DFT results

crystal; space group; case; method; remark; result
a single Ir adatom on monolayer h-BN; -; -; transition-state theory on rev-vdW-DF2 with r²SCAN+rVV10's prefactor; "the same calculation in r2SCAN+rVV10 missed its lab check on barriers; functionals disagree on its spin"; "adatom hop rate per path along the easy diffusion direction at 25 °C 320000 s⁻¹; adatom hop rate per path along the easy diffusion direction at 100 °C 7.9e+06 s⁻¹; adatom hop rate per path along the easy diffusion direction at 250 °C 3.1e+08 s⁻¹; adatom hop rate per path along the easy diffusion direction at 400 °C 2.4e+09 s⁻¹"
reaction Al(CH3CH(CH2)CH3)2* + Ni(tmeda)Cl2* → Al(CH3CH(CH2)CH3)2Cl* + Ni(tmeda)Cl* on Al-terminated Ni2Al3(10-11); -; tmeda: tetramethylethylenediamine; harmonic transition-state theory on r²SCAN+rVV10//rev-vdW-DF2; "the same calculation in rev-vdW-DF2 missed its lab check on barriers; only an estimate, as no saddle converged"; "common logarithm of the rate constant of the forward reaction in s⁻¹ per site, at 200 °C and unit coverages -0.9; common logarithm of the rate constant of the forward reaction in s⁻¹ per site, at 300 °C and unit coverages 1.2; common logarithm of the rate constant of the forward reaction in s⁻¹ per site, at 400 °C and unit coverages 2.6; log10 of the reverse reaction rate per site in s⁻¹ at unit coverages and 300 °C -2.0"
w-AlN; -; Ti–Zr complex (Ti(Al)–Zr(Al)), charge +1, spin 1/2, about Cs symmetry, nucleus: N with 3 Al at 1.88 to 1.93 Å, 1 Ti at 2.05 Å and 1 Zr at 2.87 Å, 2.05 Å from the atom with the most spin; HSE06; -; "¹⁴N Fermi contact hyperfine constant -2.52 MHz; ¹⁴N anisotropic hyperfine constant b (A∥ = a + 2b) 1.87 MHz; CQ(¹⁴N) -0.66 MHz; electric field gradient asymmetry parameter 0.34; atomic spin population (Voronoi partitioning) 0.040 electrons; s-orbital spin population in the atom's PAW sphere -0.001 electrons"
monoclinic HfO2; P21/c; Lu–Sc complex (Lu(Hf)–Sc(Hf)), charge -1, spin 1/2, about C1 symmetry, nucleus: Hf with 7 O at 2.04 to 2.23 Å, 2.2 Å from the atom with the most spin; HSE06; "this charge is never the stable one; the isotropic part lacks core polarization"; "A_iso(¹⁷⁷Hf) -16.5 MHz; axial part (A∥ − A_iso)/2 of the ¹⁷⁷Hf hyperfine tensor -0.70 MHz"